| compound | symmetry | method | effective mass of electrons [m₀] |
|---|---|---|---|
| Rb2O2F6 | No. 1 | DFT-r2SCAN | 4.60 |
| BeHgTe2 | No. 122 | r2SCAN+rVV10 | 0.33 |
| Cs2MgS2 | Ibam | r2SCAN+rVV10 | 0.34 |
| RbBCl3 | No. 58 | r2SCAN+rVV10 | 0.77 |
| Sr2CaBi2 | Ibam | r2SCAN+rVV10 | 0.15 |
| Cs2V2O(PO4)2 | P-1 | r2SCAN+U | 5.20 |
| Bi2TlMg2Rb | No. 99 | r2SCAN+rVV10 | 0.37 |
| MgCaRaAs2 | No. 36 | r2SCAN+rVV10 | 0.37 |
| NiNa2O2 | No. 36 | r2SCAN+U | 2.30 |
| Fe4YLa3O12 | No. 6 | r2SCAN+U | 12.00 |
| ZnH2Cl2 | P42/mmc | r2SCAN+rVV10 | 0.71 |
| NaLiLa2S4 | Imma | DFT-r2SCAN | 0.64 |
| MnCd3Te4 | No. 25 | r2SCAN+rVV10 | 0.18 |
| benitoite-type TiBaGe3O9 | - | DFT-r2SCAN | 2.00 |
| Rb2TbErTe4 | P2/m | r2SCAN+rVV10 | 0.50 |
| alpha-V2Mg2O7 | No. 14 | DFT-r2SCAN | 35.00 |
| CrNdO4Cl | No. 12 | DFT-r2SCAN | 2.70 |
| ScTi2O5 | Cc | r2SCAN+U | 6.10 |
| Ta10FeBa4O30 | No. 44 | r2SCAN+U | 0.62 |
| RhAg4F7 | No. 216 | DFT-r2SCAN | 0.68 |
| NaAsP2O8 | C2/m | DFT-r2SCAN | 1.40 |
| SnCr2K2O6 | No. 12 | r2SCAN+U | 2.50 |
| RuKO3 | No. 148 | DFT-r2SCAN | 20.00 |
| MgAg2SiS4 | No. 82 | DFT-r2SCAN | 0.26 |